Q: What does SCAN give for Al$_2$InN$_4$Sc (P-4m2, No. 115) (+2.4% biaxial strain in the (001) plane)?
A: The energy relative to the unstrained structure is 7.349 meV atom⁻¹ and the average in-plane stress (tensile positive) is 4.144 GPa.